DFT results

When a film of a-Zr0.8Ba0.2O1.8 on GaN is calculated with r2SCAN with hybrid band edges (remark: a learned potential made the glass), the hole barrier is 0.858 eV.